Computed values

Within rev-vdW-DF2, a (1 0 0)-oriented Cr4Ru surface [I4/m, No. 87] (12.8 Å thick layer) is found to have a work function of 4.5 eV.